crystal  space group  functional  remark  highest optical phonon frequency at Γ [cm-1]
rhombohedral FeAuF6  R-3, #148  r²SCAN  without LO-TO splitting  513